DFT (r2SCAN) predicts that the Au3 Rh2 Zn4 (11-20) surface (P-3m1) (film thickness 8.6 Å) has an E_surf of 1.35 J m⁻². DFT (r2SCAN) gives Cl2 Li1 Rb1 (Cmcm) a ΔHf of -2.16 eV/atom. r²SCAN+SOC gives the Cu1 Si1 Zr1 (0 0 1) surface (Pnma) (film thickness 14.4 Å) a density of states N(E) averaged over approximately EF ± 0.2 eV of 0.579 states/eV per atom. hybrid DFT (HSE06) predicts that Co2Ni3Al2 (C2/m) (remark: doubtful: it includes the strain energy of another functional's geometry) has a ΔHf of -0.38 eV/atom. DFT (r2SCAN) predicts that Sr7Ca3 (P-1) has a lattice parameter a of 5.866 angstrom, a unit cell dimension b of 8.442 angstrom, a cell length c of 11.17 angstrom, a mass per unit volume of 2.328 g cm⁻³, an average nearest-neighbor distance ⟨dNN⟩ of 4.150 angstrom and a shortest interatomic distance d_min of 4.111 angstrom. SevenNet-l3i5 (machine-learned potential) gives the Cr1 Ta4 W1 (1 1 0) surface (P4/mmm) (film thickness 9.0 Å) an E_surf of 2.22 J m⁻². DFT (PBEsol) predicts that the Br1 Cs1 O3 (11-20) surface (R3m) (film thickness 16.1 Å) has an ionization energy of 6.60 eV. AM05 predicts that a V_{Sn}[0] center in Mn1 O8 Sb1 Sn2 (Cmmm) (24-atom simulation cell) has a density of states N(E) averaged over approximately EF ± 0.4 eV of 0.273 states/eV per atom, a spin polarization around the Fermi energy of 31.29 %, a total spin magnetic moment of the cell of 3.262 μB and a highest spin magnetic moment among all atomic sites of 2.481 μB. PBEsol+DMFT predicts that vanadium incorporated on the Zr sublattice in Ag3 Zr2 (I4/mmm) (sublattice concentration 1/10) has a largest lasting magnetic moment of any d shell in the paramagnetic regime of 1.502 μB and a largest equal-time local magnetic moment of any d shell of 2.455 μB. DFT (PBEsol) predicts that an Al_{Fe} center in B2 Fe1 O4 (C2/c) (sublattice concentration 1/4) (remark: not the ground state) has a density of states N(E) averaged over approximately EF ± 0.4 eV of 0.130 states/eV per atom, a spin polarization around the Fermi energy of -99.89 %, a total spin magnetic moment of the cell of 11 μB and a highest spin magnetic moment among all atomic sites of 3.284 μB. DFT (r2SCAN) gives the (100) surface of RbZnInAs2 (C2/m) (6.7 Å film) an EA of 3.01 eV. hybrid DFT (HSE06) predicts that a Ni_{Ir} center in Ir3 Zr5 (P63/mcm) (sublattice concentration 1/12) (remark: doubtful: it includes the strain energy of another functional's geometry) has a substitution energy of 1.66 eV.